orthorhombic MoTaW₆ (Cmmm, No. 65) by r²SCAN+SOC → near-Fermi-level density of states (DOS, window half-width ≈ 0.2 eV) 0.373 states/eV per atom
rhombohedral ordered Mg₀.₈Zn₀.₂S₀.₆Se₀.₄ (R3m, No. 160) by PBEsol (remark: without LO-TO splitting) → ω_max(Γ) 393 cm-1
monoclinic C₄Si₂TiV (Pm, No. 6) by r²SCAN+rVV10 → E_form -0.13 eV atom⁻¹
tetragonal CdHNa₂Sb (P4/mmm, No. 123) by PET-MAD-S 1.6 (machine-learned potential) → wavenumber of the lowest-lying optical phonon at the Brillouin zone centre (negative if imaginary) -332.7 cm-1